DFT results

breakdown of CNH$_2$ already adsorbed on molybdenum (321) into NH$_2$* and adsorbed C / harmonic transition-state theory on rev-vdW-DF2 (remark: this method missed its lab check on barriers) / log10 k$_f$(200 °C) in s⁻¹: 4.9 / log10 k$_f$(300 °C) in s⁻¹: 6.4 / log10 k$_f$(400 °C) in s⁻¹: 7.5 / log10 k$_b$ (s⁻¹ per site, unit coverages) at 300 °C: -3.8
AlN (P63mc), Be on Al's site at the inversion domain boundary of the type IDB* on (10-10), charge -1 / r²SCAN / Bader charge of Be at the site nearest the fault plane: 1.73 e / d$_{min}$(Be–X) at the site nearest the fault plane, X = any neighboring atom: 1.816 Å / QTAIM charge of Be at a site remote from the fault: 1.74 e / distance between Be and its closest neighboring atom, far from the fault: 1.824 Å
amorphous-phase Ga$_2$O$_3$, O atom (bonded to 3 Ga; 3.22 Å from the defect) at an O vacancy holding one H (charge -1; as H on metal; the missing O was bonded to 3 Ga; nearest metals Ga at 1.5 Å, Ga at 1.7 Å, Ga at 2.2 Å, Ga at 2.9 Å and Ga at 3.4 Å) / HSE06 on r²SCAN geometries (remark: such values missed their lab check; a learned potential made the glass; metals trap two of the electrons, and in HSE06 such forms are almost never as stable as charge +1; includes a lasting rearrangement of the glass) / ¹⁷O quadrupole coupling C_Q (eQV_zz/h): 6.22 MHz
W(O)H2⁺ formation from gas-phase WO2H2 (e⁻ + WO2H2 → W(O)H2⁺ + O + 2e⁻) / r²SCAN-D4//ωB97X-D3(BJ) (remark: not checked against measurements) / thermochemical onset at 0 K: 16.03 eV